DFT results

HSE run on interstitial hydrogen near the Si4O5N2/Si(001) heterointerface, 0.5 Å into the amorphous Si4O5N2 from interface 1, bonded to 1 Si at charge +1, bonded to 1 Si at charge -1 (remark: one site in one model; shallow levels aren't counted; includes a wider rearrangement of the stack) finished: charge state of lowest formation energy with E_F at the silicon valence band edge = 1 e, stable charge state at the Si CBM = -1 e